DFT results

formula, space group, method, formation energy [eV/atom], experimental value
Rb₃Mn₂SnCl₉, "P-3m1, trigonal", r2SCAN+U+rVV10, -1.80, -
HfZr₂Co₂Pd₂As₄, "Pm, monoclinic", DFT (r2SCAN), -0.80, -
SrMoO₃, "P2₁/m, monoclinic", r2SCAN+U, -2.63, "SrMoO3 (Pm-3m): formation enthalpy = -1280 kJ/mol, or -2.653 eV/atom"
BaCuSbTe₃, "P2₁/m, monoclinic", r2SCAN+rVV10, -0.74, -
W₂Be₁₇, "R-3m, rhombohedral", DFT (r2SCAN), -0.10, -
TaVO4, Cmmm, r2SCAN+U, -2.92, -
Gd2MgCrO6, P-1, r2SCAN+U, -3.15, -
rruffite (Ca₂Cu(AsO₄)₂·2H₂O), -, r2SCAN+U, -1.82, -